Simulation summary

* LiPd2Ag3 (P4/mmm): r2SCAN+rVV10 theoretical density 9.69 g cm⁻³, formation energy ΔEcp relative to the most competing phases 72 meV per atom, atomisation energy per atom 3.44 eV/atom, electronic density of states at the Fermi level N(EF) 0.20 per eV per atom
* In2Ga (#12): r2SCAN+rVV10 theoretical density 7.16 g cm⁻³, formation energy ΔEcp relative to the most competing phases 72 meV per atom, atomisation energy per atom 2.70 eV/atom, electronic density of states at the Fermi level N(EF) 0.40 per eV per atom
* Ca3MgTe4 (R-3m), temperature: 500: r²SCAN lattice thermal conductivity κL in the c direction at 500 K from the phonon BTE with the r2SCAN functional 2.13 W/(m·K)
* HfTiAl (P63/mmc), (10-11) surface: r²SCAN surface energy γ 2.20 J m⁻²
* Zr3Ni4As4 (#71), spin-orbit: if heavy: isotropic Eliashberg theory in r2SCAN isotropic Migdal–Eliashberg critical temperature 0.0 K
* CdAl4P4Se (#160): HSE magnetization M 0.00 Bohr magnetons per atom
* CrO(OH) (#31): r2SCAN+U theoretical density 4.51 g cm⁻³, formation energy ΔEcp relative to the most competing phases -12 meV per atom; vs experimental value: CrO(OH) (bracewellite, Pnma): density 4.286 g/cm³ (X-ray density)
* LiCuO (#139): Boltzmann equation in r2SCAN off-diagonal fraction κOD/κL at room temperature (BTE, r2SCAN) 3.90 %, max/min LTC anisotropy at room temperature (DFT-r2SCAN + BTE) 1.24, 300 K lattice thermal conductivity (LTC) in the lowest-κ direction from r2SCAN Boltzmann transport calculations 6.67 W/(m·K), r2SCAN Boltzmann-equation mean phonon linewidth relative to frequency at room temperature 2.27 %, lattice thermal conductivity (κxx + κyy + κzz)/3 at room temperature (r2SCAN, BTE) 7.71 W/(m·K)
* Cd2SeS(102) surface (#122): r2SCAN+rVV10 surface energy γ 0.53 J m⁻²
* FeCo10B3 (Fm-3m), (110) surface: r²SCAN surface energy γ 2.58 J m⁻²
* AgBS2 (#122): r²SCAN heat of formation -0.33 eV/atom
* Pb3SnTe4 (#166): r2SCAN+rVV10 shear modulus μ 28 GPa, Young's modulus of elasticity 71 GPa
* In4BiAs3 (#215): r2SCAN+rVV10 hyperbolic bandwidth 0.00 eV, CIELAB chroma C*ab 0.0, CIELAB lightness 68, a* (CIE 1976 L*a*b*) 0.00, b* (yellowness/blueness) 0.0, integrated solar absorptance A_sol of an optically flat surface 62 %
* ScHf2Sb (#63): r²SCAN heat of formation -0.36 eV/atom
* Ca2In2S5 (#164), temperature: 300: HSE06+D3 lattice thermal conductivity (LTC) along the highest-LTC direction, HSE06-BTE, 300 K 11.16 W/(m·K), mean phonon thermal conductivity κph at room temperature for isotopically pure material (Boltzmann transport, HSE06) 8.23 W/(m·K), Γ_4ph/Γ_total of heat-carrying modes (300 K, BTE, HSE06) 11.8 %, thermal-conductivity-weighted median phonon mean free path at room temperature from HSE06 BTE calculations 40.6 nm, lattice thermal conductivity along the a axis at room temperature from the Boltzmann transport equation with HSE06 11.16 W/(m·K), κph,b (300 K, HSE06 BTE) 11.16 W/(m·K)
* Tl2Sc3Te6 (#12): phonons alone in r2SCAN, at 300 K electron mean free path λ at room temperature (r2SCAN) 8.7 nm